Computed values

ordered Hf0.5Ti0.5Si [Cmmm, orthorhombic] was studied in DFT-LDA, where its D(E) averaged from about 0.2 eV below to about 0.2 eV above EF equals 0.482 states/eV per atom.